Calculated properties

At the r²SCAN level, an H-occupied O vacancy in amorphous In-W oxide with In:W = 5:1 (total charge +1, r(H–In) = 1.83 Å, r(H–W) = 2.25 Å, r(H···O) = 2.55 Å to the nearest O) (remark: a learned potential made the glass; this method's wavenumbers just missed their lab check) shows a highest harmonic wavenumber of H of 1434 cm-1 and a Bader charge of H of -0.45 e.
At the r²SCAN level, interstitial hydrogen in amorphous indium gallium magnesium oxide (In:Ga:Mg = 1:1:1) (q = -1, H bound to Ga (1.58 Å), Mg (2.34 Å) and Mg (2.38 Å), with its nearest O at 2.37 Å) (remark: a learned potential made the glass; this method's wavenumbers just missed their lab check) shows a highest harmonic wavenumber of H of 1838 cm-1 and a Bader charge of H of -0.49 e.
At the r²SCAN level, an H-occupied O vacancy in amorphous Sn-Zn oxide with Sn:Zn = 1:1 (Zn–H–Zn bridge in charge state +1, bonds of 1.62 and 1.86 Å, min. H···O separation 2.61 Å) (remark: a learned potential made the glass; this method's wavenumbers just missed their lab check) shows a highest harmonic wavenumber of H of 1619 cm-1 and a Bader charge of H of -0.45 e.
At the r²SCAN level, interstitial H in amorphous In-Si-O with an In/Si atomic ratio of 14/1 (In–H–In bridge in charge state -1, bonds of 1.84 and 1.97 Å, min. H···O separation 2.55 Å) (remark: a learned potential made the glass; this method's wavenumbers just missed their lab check) shows a highest harmonic wavenumber of H of 1440 cm-1 and a Bader charge of H of -0.45 e.
According to r²SCAN, an H-occupied O vacancy in amorphous In-Ge oxide with In:Ge = 5:1 (In–H–In bridge in charge state -1, bonds of 1.84 and 2.06 Å, min. H···O separation 2.67 Å) (remark: a learned potential made the glass; this method's wavenumbers just missed their lab check) has a highest harmonic wavenumber of H of 1359 cm-1 and a Bader charge of H of -0.47 e.
According to r²SCAN, interstitial H in amorphous In-Si-O with an In/Si atomic ratio of 5/1 (In–H–In bridge in charge state -1, bonds of 1.75 and 2.09 Å, min. H···O separation 2.47 Å) (remark: a learned potential made the glass; this method's wavenumbers just missed their lab check) has a highest harmonic wavenumber of H of 1694 cm-1 and a Bader charge of H of -0.40 e.
At the r²SCAN level, an H-occupied O vacancy in amorphous In-Al oxide with In:Al = 2:1 (In–H–In bridge in charge state +1, bonds of 1.89 and 2.01 Å, min. H···O separation 2.50 Å) (remark: a learned potential made the glass; this method's wavenumbers just missed their lab check) shows a highest harmonic wavenumber of H of 1359 cm-1 and a Bader charge of H of -0.47 e.
According to r²SCAN, interstitial H in amorphous In-La-O with an In/La atomic ratio of 5/1 (In–H–In bridge in charge state -1, bonds of 1.77 and 1.86 Å, min. H···O separation 2.48 Å) (remark: a learned potential made the glass; this method's wavenumbers just missed their lab check) has a highest harmonic wavenumber of H of 1947 cm-1 and a Bader charge of H of -0.44 e.
According to r²SCAN, H_O (one H on an O site) in amorphous In-Al-Zn oxide with In:Al:Zn = 3:1:2 (In–H–In bridge in charge state +1, bonds of 1.73 and 2.04 Å, min. H···O separation 2.54 Å) (remark: a learned potential made the glass; this method's wavenumbers just missed their lab check) has a highest harmonic wavenumber of H of 1882 cm-1 and a Bader charge of H of -0.41 e.
At the r²SCAN level, an O vacancy holding one H in amorphous In-Y oxide (In:Y = 5:1) (charge +1, with H bonded to In at 2.06 Å, In at 2.07 Å, Y at 2.36 Å, and 2.54 Å from the nearest O) (remark: a learned potential made the glass; this method's wavenumbers just missed their lab check) shows a highest harmonic wavenumber of H of 1113 cm-1 and a Bader charge of H of -0.55 e.
At the r²SCAN level, interstitial hydrogen in amorphous indium magnesium zinc oxide (In:Mg:Zn = 3:1:2) (charge -1, with H bonded to In at 1.89 Å, Mg at 2.02 Å, In at 2.15 Å, In at 2.22 Å, and 2.30 Å from the nearest O) (remark: a learned potential made the glass; this method's wavenumbers just missed their lab check) shows a highest harmonic wavenumber of H of 1305 cm-1 and a Bader charge of H of -0.54 e.
According to r²SCAN, an O vacancy holding one H in amorphous In-Ti oxide (In:Ti = 5:1) (charge -1, with H bonded to Ti at 1.85 Å, Ti at 1.91 Å, and 2.33 Å from the nearest O) (remark: a learned potential made the glass; this method's wavenumbers just missed their lab check) has a highest harmonic wavenumber of H of 1557 cm-1 and a Bader charge of H of -0.58 e.